We ran HSE06 hybrid DFT on tetragonal CdLi2O2 (space group #115) and found that its calculated minimum direct band gap is 3.06 eV.
We ran HSE06 hybrid DFT on tetragonal CsH4O5Sb (space group #82) and found that its calculated minimum direct band gap is 5.05 eV and its mass density is 4.24 g/cm3.
We ran HSE06 hybrid DFT on orthorhombic Cl2IIr (space group #63) and found that its calculated minimum direct band gap is 0.74 eV.
We ran HSE06 hybrid DFT on LiMoS2 (space group P-1) and found that its calculated minimum direct band gap is 1.63 eV.
We ran HSE06 hybrid DFT on tetragonal Bi2O2Te (space group #139) and found that its calculated minimum direct band gap is 1.72 eV.
When ZnTiN2 (space group Pna21) is calculated with HSE06 hybrid DFT, the calculated minimum direct band gap is 3.98 eV.
When Pb2SnF6 (space group P2/c) is calculated with HSE06 hybrid DFT, the calculated minimum direct band gap is 4.47 eV and the calculated band gap including spin-orbit coupling is 4.12 eV.
We ran r²SCAN+rVV10 on orthorhombic AgAu2I3 (space group #20) and found that its calculated minimum direct band gap is 2.07 eV.